First-principles data

Q: What does GGA-PBEsol give for palladium atoms randomly occupying ruthenium lattice sites in Ru (P6$_3$/mmc) (12.0 per 100 lattice sites)?
A: The typical Pd–Pd NN distance is 2.68 Å, the typical shortest Pd–Ru distance for each Pd atom is 2.64 Å and the typical Ru–Ru NN distance is 2.60 Å.